With PET-OMAD-S (machine-learned potential), we obtain for the point defect Zn_Ru (site 2 of 2) in 9R-barium ruthenium trioxide (space group R3̄m) (substituted fraction x = 1/6) a substitution energy of -0.22 eV.
With r2SCAN, we obtain for Cl substituting for Se in LiCu2TaSe4 (space group P-42m) (1 in 16) a substitution energy of 0.91 eV.
Calculations on the point defect Al_Ga (site 2 of 3) in tetragonal Y₂IrPd₃Ga₄ (space group P4̄m2) (substituted fraction x = 1/12) with PBEsol (remark: doubtful: it relaxed to a cell whose proportions differ from the given one's by over 8%) yield a substitution energy of -0.21 eV.
With mBEEF, we obtain for the point defect Co_Ni in tetragonal Zr₂NiAl₈ (space group P4/mmm) (substituted fraction x = 1/4) (remark: doubtful: it includes the strain energy of another functional's geometry) a substitution energy of 0.02 eV.
With r2SCAN+rVV10, we obtain for V substituting for Ti in Ti2CAs (space group R-3m) (1 in 14) a substitution energy of 0.89 eV.
With r2SCAN, we obtain for the point defect Au_Ag (next to 10 Ag) in tetragonal ScAg₅ (space group P4/mmm) (substituted fraction x = 1/20) a substitution energy of -0.22 eV.
With PBEsol, we obtain for the point defect Na_Ti (site 2 of 2) in D024 TiPt₃ (space group P6₃/mmc) (substituted fraction x = 1/8) a substitution energy of 2.65 eV.
Calculations on the point defect Cd_Ca (next to 3 Ca, 1 Mg and 12 Pd) in rhombohedral Ca₃MgPd₈ (space group R3m) (substituted fraction x = 1/12) with HSE06 (remark: doubtful: it includes the strain energy of another functional's geometry) yield a substitution energy of 1.30 eV.
With PBEsol, we obtain for the point defect Br_O in magnetite (ferrosoferric oxide) (space group Fd3̄m) (substituted fraction x = 1/16) (remark: doubtful: the cells may be in different spin or electronic states, so their differences needn't come from the stated change) a substitution energy of 4.18 eV.
With r2SCAN+rVV10, we obtain for the point defect P_N in trigonal Zr₆CN (space group P3̄1c) (substituted fraction x = 1/4) a substitution energy of 1.74 eV.
With SevenNet-l3i5 (machine-learned potential), we obtain for the point defect Sn_In (site 3 of 3) in tetragonal ordered In₀.₈₇₅Ga₀.₁₂₅As (space group I4̄m2) (substituted fraction x = 1/14) a substitution energy of 0.54 eV.
Calculations on the point defect Te_Sb (site 4 of 5) in monoclinic Al₆AsSb₅ (space group Cm) (substituted fraction x = 1/30) with MACE-MPA-0 (machine-learned potential) yield a substitution energy of -0.22 eV.
With PBEsol, we obtain for Al substituting for Sn in a sheet of WSnS4 (1 in 6) a substitution energy of -1.01 eV.
Calculations on the point defect Fe_Pt in cubic PtAg₃ (space group Pm3̄m) (substituted fraction x = 1/8) with LDA (remark: doubtful: it includes the strain energy of another functional's geometry) yield a substitution energy of 1.52 eV.
With r2SCAN, we obtain for the point defect Sb_Bi in cubic CABB (Cs₂AgBiBr₆) (space group Fm3̄m) (substituted fraction x = 1/4) a substitution energy of 0.60 eV.
Calculations on Li substituting for Co (site 1 of 2) in Co3Se4O10Cl2 (space group C2/m) (1 in 6) with PBEsol yield a substitution energy of -2.89 eV.
Calculations on the point defect Hf_Ta in orthorhombic Y₃TaO₇ (space group Cmcm) (substituted fraction x = 1/4) with PBEsol yield a substitution energy of 0.98 eV.
With r2SCAN, we obtain for Pb substituting for Mn in CsMnTe2 (space group P-1) (1 in 8) a substitution energy of 1.06 eV.
Calculations on the point defect Si_Ti in monoclinic dibarium titanate (Ba₂TiO₄) (space group P2₁/c) (substituted fraction x = 1/4) with r2SCAN+D3(BJ)-ATM (remark: doubtful: it includes the strain energy of another functional's geometry) yield a substitution energy of 0.29 eV.
With r2SCAN, we obtain for the point defect Cd_Mg (20-fold site) in monoclinic MgNi₃ (space group C2/m) (substituted fraction x = 1/9) a substitution energy of 0.75 eV.
With MS0, we obtain for the point defect Ga_Au in tetragonal Mg₂YAu₂ (space group I4/mmm) (substituted fraction x = 1/10) (remark: doubtful: it includes the strain energy of another functional's geometry) a substitution energy of 0.79 eV.
With SCAN+rVV10, we obtain for the point defect Hg_Al in hexagonal ZrAgAl (space group P6₃/mmc) (substituted fraction x = 1/12) (remark: doubtful: it includes the strain energy of another functional's geometry) a substitution energy of 0.52 eV.
With PBEsol, we obtain for Hg substituting for Au in Au2Ag7Sn3 (space group Amm2) (1 in 6) (remark: doubtful) a substitution energy of 0.14 eV.
With r2SCAN+SOC, we obtain for the point defect Ti_Ta (site 3 of 3) in tetragonal ordered Ta₀.₇₅Nb₀.₂₅Mo (space group P4/mmm) (substituted fraction x = 1/12) a substitution energy of 0.36 eV.
With r2SCAN+SOC, we obtain for the point defect Ge_As in monoclinic Cu₃AsSSe₃ (space group Cm) (substituted fraction x = 1/4) (remark: doubtful: it includes the strain energy of another functional's geometry) a substitution energy of -1.08 eV.
Calculations on the point defect Bi_Se (next to 6 Pb) in trigonal MgPb₂Se₃ (space group P3̄m1) (substituted fraction x = 1/12) with LAK (remark: doubtful: it includes the strain energy of another functional's geometry) yield a substitution energy of 2.85 eV.
With PBEsol, we obtain for Zn substituting for Pt in Hf4PtPd (space group P4/mmm) (1 in 4) a substitution energy of 1.77 eV.
Calculations on the point defect Au_B in wurtzite boron monophosphide (substituted fraction x = 1/36) with PET-MAD-S 1.6 (machine-learned potential) yield a substitution energy of 4.37 eV.
With MACE-MPA-0 (machine-learned potential), we obtain for the point defect Ge_Sb (site 3 of 3) in tetragonal Ga₇As₂Sb₅ (space group I4̄m2) (substituted fraction x = 1/10) a substitution energy of 0.44 eV.
Calculations on the point defect P_S (site 2 of 5) in trigonal W₂MoS₅Te (space group P3m1) (substituted fraction x = 1/20) with r2SCAN+D3(BJ) yield a substitution energy of 1.65 eV.
With PET-OMat-S (machine-learned potential), we obtain for the point defect Sb_Cr (site 2 of 2) in hexagonal Cr₄AuGeC₂ (space group P6̄m2) (substituted fraction x = 1/16) a substitution energy of 2.75 eV.
With mBEEF, we obtain for the point defect In_Sn (site 2 of 3) in monoclinic CaPd₆Sn₆ (space group C2/m) (substituted fraction x = 1/12) (remark: doubtful: it includes the strain energy of another functional's geometry) a substitution energy of -0.10 eV.